Computed values

## Al3In3P5Sb [Pm], Fe_Al center (site 3 of 3), 1 in 6
SevenNet-l3i5 (machine-learned potential) results
ΔE_sub: 1.82 eV